crystal & space group & method & result & lab value \\
\hline
orthorhombic Ca$_{2}$CdP$_{2}$ & Cmc2$_{1}$ & an independent-particle absorption spectrum (r²SCAN, shifted to HSE06's gap) & calculated absorption onset relative to the band gap 0.22 eV & - \\
rhombohedral Bi$_{8}$Te$_{3}$ & R-3m & r²SCAN+rVV10 & Λ$_{50}$ at room temperature (phonon BTE, r2SCAN) 16.6 nm; Γ$_{4ph}$/Γ$_{total}$ of heat-carrying phonons at room temperature (r2SCAN, BTE) 22.5 % & - \\
tetragonal GaGeSbO$_{6}$ & P4$_{2}$nm & r²SCAN+U & cell volume per atom 10 A^3/atom & - \\
orthorhombic Ca$_{4}$AsCl$_{5}$ & Cmmm & r²SCANh & ΔH$_{f}$ -2.4 eV per atom & - \\
defect chalcopyrite zinc gallium telluride & - & r²SCAN+rVV10 & density 5.64 g/cm³; formation energy with respect to competing phases -17 meV per atom; cohesive energy of the solid 2.98 eV per atom & density = 5.67 g/cm³ (defect chalcopyrite, structure type marked uncertain) \\
rock salt lanthanum monophosphide & - & r²SCAN+rVV10 & density 5.09 g/cm³; formation energy with respect to competing phases -237 meV per atom; cohesive energy of the solid 5.71 eV per atom; density of states at the Fermi level 0.02 per eV per atom & density = 5.22 g/cm³, cohesive energy = 1050 kJ/mol (heats of formation) \\
LiAlTe2 & I-42d & DD-RSH-CAM with spin-orbit coupling & calculated energy gap 3.4 eV & - \\
Mn4Nb2O9 & P-3c1 & r²SCAN & ΔH$_{f}$ -2.4 eV per atom & - \\